Calculated properties

a-In-Ga-Zn-O (In:Ga:Zn = 1:2:1) containing an O_i defect (site hosting a peroxide anion at net defect charge 0, cation–O distances 1.87 Å (Ga) and 2.22 Å (Zn) for one atom, 1.96 Å (Zn) and 2.15 Å (In) for the other) was studied in DD-PBE0 (remark: a learned potential made the glass; not checked against measurements, and a related check on crystals missed; a single hole may be bound too weakly; one site in one model), where its effective correlation energy U equals -1.44 eV.